r2SCAN ΔSCF on r2SCAN+rVV10 geometries run on pristine Ir(111), Cl atom (in Cl2Si; bonded to Si, and to Ir of the surface) of reacted SiH2Cl2 (split into Cl2Si (on Ir) and 2 × H (on Ir)), coverage 0.98 per nm² (remark: its lab check passed, but had no case like this; other products may be lower) finished: Cl 2p3/2 XPS peak position on a Fermi-referenced binding-energy scale calibrated with one measured line = 198.83 eV
r2SCAN+rVV10 run on the coincidence interface of Si-terminated NiSi2(111) with Ti-terminated TiN(111), matched at 7:12 surface cells, rotated by 10.9°, TiN strained by -2.8% and -2.8% (remark: not checked against measurements; an idealized interface) finished: cleavage energy within the NiSi₂, with the interfacial NiSi₂ layer remaining attached = 2.63 J m⁻²
ωB97X-D3(BJ) run on IrCl₃ + SiH₂ → Ir(SiH₂Cl)Cl₂ (insertion, gas phase) finished: ΔS_rxn at 298 K and 1 bar = -148.9 J/(mol K), ΔZPE of reaction = 18.1 kJ/mol
rev-vdW-DF2 on r2SCAN+rVV10 geometries run on lone vanadium atom on a free-standing one-layer 1H-WS₂ membrane with a top-side S vacancy dimer (remark: the same calculation in r2SCAN+rVV10 missed its lab check) finished: binding strength at the deepest site, measured from the isolated atom (positive if bound) = 4.35 eV, saddle-point energy for permeation relative to the free atom = -1.40 eV, energy relative to an adatom on the pristine sheet at its deepest site = -2.14 eV, transition-state energy for passing through the sheet, relative to an adatom on the pristine sheet = 0.80 eV
rev-vdW-DF2 run on pseudomorphic W on Ag(110) (remark: the same calculation in r2SCAN+rVV10 missed its lab check on wetting) finished: incremental formation energy per atom of layer 1 vs. unstrained bulk metal (negative values indicate wetting) = 3.66 eV, ΔEf (ML 2) per atom vs. unstrained bulk metal = -0.48 eV, ΔEf (ML 3) per atom vs. unstrained bulk metal = 0.04 eV, change in surface energy on adding the first monolayer, relative to the bulk metal = 4.91 J m⁻², per-atom atomization energy of the first adsorbed monolayer, to free atoms and the bare substrate = 5.07 eV, energy per atom to bury the first monolayer beneath the top substrate layer = -0.98 eV
r2SCAN-D4//ωB97X-D3(BJ) run on gaseous ZnMe2, name: dimethylzinc (remark: this method's mean absolute error is over its lab check's limit) finished: vertical ionisation energy (VIE) = 9.19 eV
LC-ωPBE-D3(BJ)/SMD//B3LYP-D4 with no outer waters run on aqueous conversion of [Mn(C2H4NO2)(H2O)4]⁺ (octahedral, sextet, ligand bound by 1 amine N and 1 carboxyl O) to [Mn(C2H4NO2)(H2O)5]⁺ (capped trigonal prismatic, sextet, ligand bound by 1 amine N and 1 carboxyl O), balanced by liquid water; ligand, in any protonation state: glycinate (remark: not checked against measurements) finished: standard Gibbs free energy change at 25 °C = 24.8 kJ/mol
optB88-vdW//rev-vdW-DF2 run on reaction Al(iPr-amd)I* → Al(iPr-amd)* + I* on Al/Co-terminated CoAl(110), iPr-amd: N,N'-diisopropylacetamidinate (remark: the same calculation in rev-vdW-DF2 missed its lab check; a bond is so stretched that an adsorbate may be little more than its pieces) finished: activation energy (Ea) relative to the adsorbed reactant state = 0.36 eV
PBEsol ΔSCF on r2SCAN+rVV10 geometries run on gaseous tris(ethylcyclopentadienyl)yttrium (Y(EtCp)3), C atom (bonded to 2 H and 2 C; one of 3 alike), isolated molecule (remark: its lab check passed, but lacked some of these elements) finished: C 1s XPS binding energy on the vacuum scale with single-line experimental calibration = 290.53 eV, C 1s chemical shift referenced to the carbon atom bonded to 4 H in the free CH₄ molecule = -0.31 eV
B2GP-PLYP-D3(BJ)//ωB97X-D3(BJ) run on dissociative electron ionisation of an isolated SiH(OSiH₃) molecule giving neutral Si(OSiH₃), H⁺ and 2 outgoing electrons (remark: not checked against measurements) finished: minimum energy thermochemically required for the reaction at 0 K = 16.62 eV
LAK on r2SCAN geometries run on amorphous form of InGaZnO₄, Zn atom (bonded to 5 O; 2.78 Å from the defect) at an O vacancy (charge +2; the missing O was bonded to 1 In and 2 Ga; nearest metals Ga at 1.9 Å, Ga at 2.2 Å, In at 2.3 Å, Zn at 2.8 Å and Zn at 2.9 Å) (remark: such values missed their lab check; a learned potential made the glass) finished: C_Q (e²qQ/h) of ⁶⁷Zn = -17.3 MHz
r2SCAN + transition-state theory run on an O vacancy in amorphous In-Zn oxide (In:Zn = 2:1), mean over sites (remark: a learned potential made the glass; not checked against measurements) finished: lg(k/s⁻¹) of lowest-barrier vacancy hopping at 100 °C in charge state +2 = 5.2, lg(k/s⁻¹) of lowest-barrier vacancy hopping at 250 °C in charge state +2 = 7.5, lg(k/s⁻¹) of lowest-barrier vacancy hopping at 400 °C in charge state +2 = 8.7
r2SCAN+rVV10 run on SiH₄ on AlN(0001), top Al atoms three-quarters NH₂-terminated and one-quarter NH₃-terminated, coverage 1.00 per nm², intact (remark: the slab has an unscreened polarization field) finished: substrate deformation energy E_def,sub = 0.00 eV, E_def(adsorbate) = 0.00 eV, adsorbate-surface interaction energy relative to the deformed fragments = -0.23 eV, nonlocal correlation contribution to the adsorption energy (dispersion) = -0.13 eV, zero-point energy change upon adsorption (ΔZPE) = 0.04 eV, maximum harmonic frequency of the adsorbate = 2240 cm⁻¹
r2SCAN run on gold dialuminide (AuAl₂) (space group Fm-3m), fluorite-type structure, in tension along [100], other stresses relaxed (remark: past the first instability in r2SCAN) finished: ρv² of the slowest elastic wave at 17.5% elongation = -3.6 GPa, ρv² of the slowest elastic wave at 20% elongation = -7.8 GPa, ρv² of the slowest elastic wave at 32.5% elongation = -24.9 GPa
transition-state theory on rev-vdW-DF2//r2SCAN+rVV10 run on bare W(110) surface, reaction SiMe(NMe2)3 → C7H20N3Si* + H* (by C-H scission; SiMe(NMe2)3 = tris(dimethylamino)(methyl)silane), 1.13 nm² cell, gas at 10 Pa (remark: this method missed its lab check on sticking probabilities; a lower path may exist; with estimated vibrations) finished: log10(k/s⁻¹) from the adsorbed state at 250 °C = 9.3
optB88-vdW//rev-vdW-DF2 run on an adlayer of MeCp on Rh(211), 1.78 nm² cell (remark: not checked against measurements; a forced packing, past saturation) finished: ΔEf per adsorbate at 3.9 nm^-2 vs. CH₄(g) and H₂(g), mean = 5.21 eV, ΔEf per adsorbate at 4.5 nm^-2 vs. CH₄(g) and H₂(g), mean = 5.46 eV
binary-encounter-Bethe (BEB) theory on Hartree-Fock orbitals with an ωB97M-V threshold run on gaseous B2H6, name: diborane (remark: not checked against measurements) finished: peak electron-impact total ionization cross section (TICS) = 5.91 Å², incident electron energy at maximum ionization cross section = 69 eV
PBEsol ΔSCF on r2SCAN+rVV10 geometries run on O-covered Mo(110) (0.50 ML, threefold sites, 2×1), Br atom (bonded to 3 Mo of the surface) of reacted HBr (split into Br (on Mo) and H (on Mo)), coverage 0.89 per nm² (remark: other products may be lower) finished: Br 3d5/2 XPS peak position on a Fermi-referenced binding-energy scale calibrated with one measured line = 69.24 eV
r2SCAN run on 4H-SiC (space group P6₃mc) in which Ge replaces 6.25% of the C atoms (3.0×10²¹ cm⁻³), periodic array of neutral dopants, site beside 4 Si (hexagonal), at the undoped r2SCAN lattice, site symmetry 3m, no spin-orbit coupling (remark: not checked against measurements; another form is close in energy, and other methods may prefer it; the valence band edge is ill-defined) finished: calculated mean energy of the Ge p level in the gap (above the valence band edge) = 1.00 eV, calculated bottom of the Ge p level in the gap (above the valence band edge) = 0.79 eV, calculated top of the Ge p level in the gap (above the valence band edge) = 1.50 eV, occupation of the in-gap Ge p state = 100 %, share on Ge of the Ge p level in the gap = 35 %
r2SCAN+rVV10//rev-vdW-DF2 run on dissociation of adsorbed CH₃CCH₃ into adsorbed CH₃CCH₂ and an adsorbed H atom on Al-terminated γ-TiAl(110) (remark: not checked against measurements; the slab's lower magnetic state isn't used) finished: energy of reaction with all species adsorbed separately = -0.66 eV
r2SCAN run on a regular Zn-O bond near the interface of amorphous HfO2 on amorphous InGaZn4O7, 0.2 Å into the amorphous HfO2 from interface 1, total charge 0, reaction: Zn-O + H2 → Zn-H + H-O (remark: one path at one site in one model; an end point may not be fully relaxed; the reactants have a lower arrangement; not checked against measurements) finished: forward reaction barrier = 0.19 eV, reaction energy ΔEr (EFS − EIS) = -0.79 eV
scalar-relativistic MP2 run on As–Lu pair (neutral atoms, isolated), lowest electronic state found, head-on collision, by centre-of-mass energy (remark: not checked against measurements) finished: distance of closest approach at 1 eV = 1.875 Å, distance of closest approach at 3 eV = 1.797 Å, distance of closest approach at 10 eV = 1.627 Å, distance of closest approach at 30 eV = 1.395 Å, distance of closest approach at 100 eV = 1.129 Å, distance of closest approach at 300 eV = 0.891 Å
LDA run on Be-doped rock-salt MgO (2 Be replacing Mg in 16 formula units), one quasi-random cell, (001) film clamped to the lattice of VN, space group P1, pseudocubic axes a ≤ b (remark: the same calculation in r2SCAN+rVV10 missed its lab check; r2SCAN+rVV10 missed a lab check of how strain shifts anatase's soft mode) finished: soft-mode frequency along the a axis = 498 cm⁻¹, soft-mode frequency (E ∥ b) = 194 cm⁻¹, frequency of the c-polarised soft phonon = 360 cm⁻¹, soft-mode fraction of the ionic dielectric constant along a = 0.06, fractional soft-mode contribution to ε_ion along b = 0.15, soft-mode fraction of the ionic dielectric constant along c = 0.13
ωB97M-V//PBE0-D3(BJ) run on gas-phase reaction [GaMe2Et]2 → 2 GaMe2Et finished: dissociation enthalpy ΔH at 298 K = 25.7 kJ/mol, ΔG (298 K, 1 bar) = -38 kJ/mol, ΔG (500 K, 1 bar) = -80 kJ/mol, ΔG (700 K, 1 bar) = -120 kJ/mol
PBEsol run on wurtzite ZnO containing 16.7 at.% magnesium relative to total cations, stress-free, one quasi-random Zn40Mg8O48 cell, uniform polarization reversal through the layered hexagonal structure (remark: the same calculation in r2SCAN+rVV10 missed its lab check; real films switch at far lower fields) finished: intrinsic switching field from the maximum slope of the energy path, forward = 15.6 MV/cm, backward intrinsic coercive field (maximum-slope estimate from the switching path) = 16.1 MV/cm
r2SCAN run on a-InGaZnO (In:Ga:Zn = 5:1:6), O atom (bonded to 2 In and 2 Zn; 2.41 Å from the defect) at interstitial H (charge +1; as a hydroxyl; nearest metals Zn at 2.4 Å, Zn at 2.6 Å, In at 2.7 Å, In at 2.9 Å and Zn at 3.0 Å) (remark: such values missed their lab check; a learned potential made the glass) finished: ¹⁷O C_Q = -4.06 MHz, ηQ = 0.77
r2SCAN-D4//ωB97X-D3(BJ) run on splitting of a free HfCl₃(NCO) molecule into neutral HfCl₂(NCO) and Cl fragments (remark: not checked against measurements) finished: bond cleavage energy at 0 K = 5.29 eV
HSE06 run on C (space group Fd-3m), V on C's site, charge +1, V relaxed off the site (remark: from a small supercell, whose images affect the defect strongly) finished: V–C distance for the 3 nearest C atoms among the neighbors of V and of its initial site = 1.74 Å, V–C bond-stretching force constant k (3 closest C among the neighbours of V and of its original site) = 34.0 eV/Å², interatomic distance between V and the 4th nearest of the carbon atoms neighboring it or its starting position = 2.06 Å, V–C stretching force constant for the 4th nearest C among the neighbors of V and of its initial site = 9.7 eV/Å²
LDA run on perovskite superlattice with SrTiO₃ and SrZrO₃ layered parallel to the (001) plane, 1 and 1 cation planes in turn, stress-free, space group Pc, pseudocubic axes a ≤ b, single domain at 0 K and fixed strain (remark: the same calculation in r2SCAN+rVV10 missed its lab check; the cell is polar, so this may be a frozen ferroelectric's response; its symmetry isn't settled; omits the quantum motion that keeps real SrTiO3 non-polar) finished: ⟨εs⟩ = 57.4, static k value (out of plane) = 52.5, lower bound on the static permittivity along a = 52, lower bound on the static permittivity along b = 52, static dielectric constant along c = 52.5
HSE06 on r2SCAN geometries run on InP (F-43m) with Si on 6.25% of the P sites (1.2×10²¹ cm⁻³), periodic array of neutral dopants, at the undoped r2SCAN+rVV10 lattice, no spin-orbit coupling (remark: this method missed its lab check) finished: increase in the optical gap ΔEg,opt (undoped host, rigid bands, equal hole density) = 0.536 eV, optical effective mass of the undoped host at the same hole concentration in the rigid-band approximation = 0.522 m_e, bare plasma energy for the same number of holes in the rigid bands of the undoped host = 1.80 eV
HSE06 run on O on B's site beside an adatom of H in free-standing monolayer h-BN (remark: the same atoms are lower as another defect; depends on the cell's size; a lower bound, as the guest's own compounds aren't counted; not checked against measurements) finished: formation energy for q = 0, B-rich, with μ_O set by O₂ gas and μ_H by H₂ gas = 5.46 eV, formation energy for q = 0, N-rich, with μ_O set by O₂ gas and μ_H by H₂ gas = 2.79 eV
r2SCAN run on amorphous GaZnO_x (Ga/Zn = 5/1), O atom (bonded to 3 Ga; 3.16 Å from the defect) at an O vacancy (charge 0; the missing O was bonded to 2 Ga and 2 Zn; nearest metals Ga at 1.5 Å, Ga at 1.7 Å, Zn at 2.5 Å, Zn at 2.6 Å and Ga at 3.3 Å) (remark: such values missed their lab check; a learned potential made the glass) finished: ¹⁷O C_Q = 5.37 MHz, ηQ = 0.40